compound & space group & case & theory & remark & result \\
\hline
CuFeOSe & P3m1, No. 156 & - & PBEsol & not the ground state & electronic density of states near the Fermi level (within about 0.2 eV) 0.637 states/eV per atom; mean carrier speed at the Fermi energy 2.251 10⁵ m/s; spin polarisation near the Fermi level -52.66 %; largest on-site spin moment 3.614 Bohr magnetons \\
Ruddlesden-Popper strontium orthotitanate & - & +1% [100] uniaxial strain & PET-OMat-S (machine-learned potential) & - & strain-induced change in total energy 0.817 meV/atom; uniaxial stress (tension positive) 1.882 GPa \\
CoPt3GeSi3 & Pm, No. 6 & - & PET-OMat-S (machine-learned potential) & - & lowest Γ-point phonon frequency excluding acoustic modes (imaginary reported as negative) 58.01 cm^-1 \\
AlB3Sb4 & P-6m2, No. 187 & - & r2SCAN+rVV10 & doubtful & electronic density of states near the Fermi level (within about 0.2 eV) 0.059 states/eV per atom \\
Ca2OsH6 & Fm-3m & +1% biaxial strain in the (110) plane & MACE-MPA-0 (machine-learned potential) & - & average volume per atom 10.8 Å³ per atom \\
ordered Se1.5S5.5As & P-1, No. 2 & - & PBE+D3(BJ) & - & hole effective mass (harmonic mean over directions) 1.309 m_0 \\
CaZn3O4 & Pmm2 & - & PBEsol & doubtful: it relaxed to a cell whose proportions differ from the given one's by over 8% & formation energy -1.81 eV atom⁻¹ \\
PtNi3Al4 & Pm, No. 6 & +2% [010] uniaxial strain & SevenNet-0 (machine-learned potential) & - & strain-induced change in total energy 1.949 meV/atom; uniaxial stress (tension positive) 2.491 GPa \\
Ni5AuSn2 & Amm2, No. 38 & - & PBEsol & - & average volume per atom 13.4 Å³ per atom \\
zinc metatitanate & Pm-3m, No. 221 & 8 GPa & rigid-ion Morse (force field) & - & average volume per atom 10.7 Å³ per atom \\
InGaAl2P4 & R3m, No. 160 & +1.5% [0001] uniaxial strain & PBEsol & - & electron effective mass 0.33 m_0 \\
MgAl2SiO6 & P-3m1, No. 164 & +3% biaxial strain parallel to (0001) & PBE+D3(BJ) & - & hole effective mass (harmonic mean over directions) 1.306 m_0; strain-induced change in total energy 22.62 meV/atom; average in-plane stress (tensile positive) 11.39 GPa \\